DFT results

AlIn5N5As [P1, No. 1], neutral oxygen interstitial defect, relative to the pure elements, supercell of 24 atoms by r²SCAN+D3(BJ) (remark: doubtful: it includes the strain energy of another functional's geometry) → energy of formation -0.7 eV
Sr4NiO6 [R-3c], neutral Ni vacancy, 44-atom cell, from the pure elements by HSE (remark: doubtful: it includes the strain energy of another functional's geometry) → energy of formation 7.6 eV